DFT results

1. Si(100)-(2×1) with the dangling bond of every dimer atom saturated by one F, F atom (in F4S, which has no bond to the surface; bonded to S; F-S 1.55 Å; one of 2 alike) of reacted SF6 (split into F4S (with no bond to the surface) and 2 × F (on Si)), adsorption density 0.85 nm⁻²: r²SCAN on r²SCAN+rVV10 geometries (remark: other products may be lower; less sure, as electrons probably drifted into a level that the hole pulls down) Bader charge of F (with the core hole, counting its charge) 0.05 e, adsorbate's gain of Bader electrons with the core hole (which overstates the charge transfer) 0.10
2. N5 Ta4 [I4/m, #87], bound B–vacancy pair, with the vacancy on the N site,, energetically most favorable N site: RPBE on rescaled r²SCAN geometries (remark: not checked against measurements) log10 of the vacancies per host atom needed to trap half of the B (100 °C) -47.5, log10 of the vacancies per host atom needed to trap half of the B (400 °C) -26.3, log10 of the vacancies per host atom needed to trap half of the B (800 °C) -16.5
3. reaction Ir(Cp)* → Ir(cyclo[CCHCHCHCH])* + H* on Ir(100): r²SCAN+rVV10//rev-vdW-DF2 (remark: the same calculation in rev-vdW-DF2 missed its lab check) activation barrier from the adsorbed reactant 1.29 eV
4. amorphous In2O3, O atom (bonded to 3 In; 2.44 Å from the defect) at an O vacancy (charge +2; the missing O was bonded to 3 In; nearest metals In at 2.1 Å, In at 2.2 Å, In at 2.4 Å, In at 2.8 Å and In at 3.3 Å): r²SCAN (remark: not checked against measurements; a learned potential made the glass; without the cell's charged background, about 0.2 eV higher per unit of positive charge; with the core hole its sign may differ) initial-state O 1s binding-energy shift (relative to its element's mean in the defect-free film) -0.01 eV, initial-state O 1s binding-energy shift (relative to the same atom without the defect) 0.48 eV
5. clean InAs(110), neutral C atom on As's site, 1.57 nm² cell: r²SCAN+rVV10 Bader charge of the C atom (in the top atomic layer) -1.12 e, Bader charge of the C atom (in the second atomic layer) -1.35 e, Bader charge of the C atom (in the third atomic layer) -1.35 e, Bader charge of the C atom (in the fourth atomic layer) -1.35 e, Bader charge of the C atom (in the sixth atomic layer) -1.35 e
6. boundary diffusion of the substitutional-Zr/Ru-site-vacancy pair along the Σ3 (112) symmetric tilt boundary with [1-10] tilt axis in CsCl-type RuAl: r²SCAN (remark: not checked against measurements; a path might leave an antisite behind) migration barrier (along [1-10]) 2.76 eV, migration barrier (along [11-1]) 3.95 eV, migration barrier in the easiest direction minus the bulk's 0.23 eV, migration barrier in the easiest direction minus the bulk's, plus the segregation energy -0.98 eV
7. polar orthorhombic (Pca21) HfO2 with Nd on 6.25% of the cation sites and compensating vacancies on 1.56% of the O sites, (001) layer under equibiaxial strain of -2%, one Hf30Nd2O63 special quasi-random cell, domain-wall-free switching through Pbcm with oxygen displaced across the cation layers: HSE06 on r²SCAN+rVV10 geometries (remark: 4f levels left out) calculated band gap (at the transition state) 4.89 eV
8. oxygen vacancy with incorporated nitrogen near the interface between amorphous ZrO2 and the amorphous SiO2 beneath it, distance from interface 1 into the amorphous ZrO2: 0.3 Å: HSE06 (remark: one site in one model; not checked against measurements) binding energy (positive if bound) relative to a free N atom (charge +1 before and after) 4.20 eV, binding energy (positive if bound) relative to a free N atom (charge 0 before and after) 4.83 eV, binding energy (positive if bound) relative to a free N atom (Fermi level at the CBM of amorphous ZrO2) 8.20 eV
9. the reaction Zr(CH3O)(MeCp)2(CH3)* → Zr(CH3O)(MeCp)(CH3)* + (MeCp)* on Si-terminated ZrSi2(021) (axes c < a < b): harmonic transition-state theory on RPBE//rev-vdW-DF2 (remark: the saddle is mainly another motion than the bond's breaking) log10 of the forward rate constant in s⁻¹ (200 °C) -14.6, log10 of the forward rate constant in s⁻¹ (300 °C) -10.1, log10 of the forward rate constant in s⁻¹ (400 °C) -6.8, log10 of the backward rate constant in s⁻¹ (300 °C, per site at unit coverages) -8.5, log10 of the reaction probability per collision from the gas (300 °C) -30.7
10. interstitial H near the HfO2/Ge(001) interface, 7.0 Å into the Ge from interface 1, the upper (001) face of Ge against HfO2, bonded to 2 Ge at charge +1, bonded to 1 Ge at charge -1: HSE06 (remark: one site in one model; a metastable level; this method missed its lab check) transition level above valence band of Ge (+1/0) 0.50 eV, transition level below conduction band of Ge (+1/0) 0.17 eV, transition level above valence band of amorphous HfO2 (+1/0) 2.30 eV, transition level below conduction band of amorphous HfO2 (+1/0) 3.25 eV, transition level above valence band of Ge (0/-1) 0.17 eV, transition level below conduction band of Ge (0/-1) 0.50 eV
11. ZnF2(110) slab, ligand transfer F* + SOCl2 → Cl* + SOFCl, which hands Cl to a top Zn atom (originally bonded to 5 F), 1.65 nm^2 surface supercell: rev-vdW-DF2//r²SCAN+rVV10 (remark: r2SCAN+rVV10 missed its lab check on barriers; a lower path may exist) activation barrier (from the adsorbed state) 0.71 eV, transition-state energy (relative to the separated reactants) -0.18 eV, reverse barrier (from the adsorbed products) 0.11 eV
12. Si0.5Ge0.5(100)(2×1) surface with one chlorine atom bonded to each end of every dimer, Hf atom (in C8H24HfN4; bonded to 4 N, and to Cl of the surface) of reacted Hf(NMe2)4 (turned into C8H24ClHfN4 (with Cl from the slab, on Si)), adsorption density 0.82 nm⁻²: r²SCAN ΔSCF on r²SCAN+rVV10 geometries (remark: not checked against measurements; one random arrangement of the alloy; other products may be lower; less sure for a transition metal in a compound) core-level Hf 4f7/2 binding-energy shift (relative to Hf bonded to 4 N in gaseous Hf(NMe2)4) 0.51 eV, initial-state part of the Hf 4f7/2 shift (relative to Hf bonded to 4 N in gaseous Hf(NMe2)4) 1.67 eV, final-state (screening) part of the Hf 4f7/2 shift (relative to Hf bonded to 4 N in gaseous Hf(NMe2)4) -1.16 eV
13. Ni(111) surface reaction step Al(CH3)3(s) + NiCl2(s) → Al(CH3)3Cl(s) + NiCl(s), with (s) denoting an adsorbed surface species: harmonic transition-state theory on rev-vdW-DF2 (remark: this method missed its lab check on barriers; only an estimate, as no saddle converged) log10 of the forward rate constant in s⁻¹ (200 °C, per site at unit coverages) 6.5, log10 of the forward rate constant in s⁻¹ (300 °C, per site at unit coverages) 7.4, log10 of the forward rate constant in s⁻¹ (400 °C, per site at unit coverages) 8.0
14. Ga1 In1 O4 Zn1 [R3m, #160], zinc-site arsenic, ordered model, q = +3, n_def = 1×10²⁰ cm⁻³, without phonon-carrier scattering: PBEsol (partly with r²SCAN force constants) + T-matrix and Boltzmann transport (remark: the same calculation in r2SCAN missed its lab check on dopants that give free carriers; the defect's scattering is probably a little low; the real, disordered material conducts heat much less well) mean phonon-defect scattering rate from the force-constant change alone (0.5 THz) 0.082 ns⁻¹, mean phonon-defect scattering rate from the force-constant change alone (1 THz) 1.8 ns⁻¹
15. amorphous Ga-Zn oxide (Ga:Zn = 1:1), H atom (of a hydroxyl; nearest O at 0.974 and 1.81 Å; its O has Zn at 1.96 Å (which has 4 O), Zn at 2.01 Å (4 O), Zn at 2.09 Å (4 O)) at an O vacancy holding two H (charge +2; as one H on metal and a hydroxyl; the missing O was bonded to 2 Ga and 1 Zn; nearest metals Ga at 1.8 Å, Zn at 2.2 Å, Ga at 2.9 Å, Zn at 3.1 Å and Ga at 3.2 Å): LAK on r²SCAN geometries (remark: such values missed their lab check, which had only other elements; a learned potential made the glass) quadrupole coupling C_Q of ²H 0.262 MHz, field-gradient asymmetry η 0.05
16. SiCl4* → SiCl3* + Cl* on Co/Si-terminated CoSi(100) with 3.4 preadsorbed CH2CHCH2 per nm², cell cross-section 1.17 nm^2: RPBE//rev-vdW-DF2 (remark: the layer rearranges into a higher form than its reference, and a lower one may exist) energy of the transition state relative to the gas-phase reactant 2.32 eV